DFT results

Calculations on Cs2AuCuSe2 (C2/m) with SevenNet-0 (machine-learned potential) yield a lowest Γ-point phonon frequency excluding acoustic modes (imaginary reported as negative) of 33.99 cm⁻¹.
Calculations on Zr3ScIn2Al2 (I4mm) with PET-MAD-S 1.6 (machine-learned potential) yield a modulus of rigidity (Hill average) of 49.98 GPa, a modulus of elasticity (Hill average) of 125.8 GPa, a highest phonon frequency at q = 0 for the cell used in the calculation of 305.5 cm⁻¹, a mixing enthalpy with respect to P4/mmm Zr2InAl and P4/mmm Sc2InAl of 7.707 meV atom⁻¹, a νH of 0.259 and an isotropic aggregate VP of 5.026 km/s.
Calculations on Li1 Pt1 Sc1 Sn1 (F-43m) with GGA-PBEsol (remark: without LO-TO splitting) yield a highest phonon wavenumber at q = 0 (without LO–TO splitting) of 365 cm⁻¹.
With GGA-PBEsol, we obtain for HgN2 (C2/m) an electron band mass of 0.13 m₀.
Calculations on Ge1 Nb1 Ru1 (P-6m2) with HSE yield a lowest Γ-point phonon frequency excluding acoustic modes (imaginary reported as negative) of 123.8 cm⁻¹.
Calculations on Au2 Cu1 Pd6 Zn3 (Cmmm) (pressurized to 20 GPa) with r²SCAN yield a D(E) averaged from about 0.4 eV below to about 0.4 eV above EF of 0.239 states/eV per atom.
With rVV10, we obtain for Ga3 N1 P1 Sb1 (P3m1) a D(E) averaged from about 0.2 eV below to about 0.2 eV above EF of 0.168 states/eV per atom.
With r²SCAN, we obtain for Mn1 Ta2 V3 (R-3m) an atomic volume of 14.4 Å³ per atom.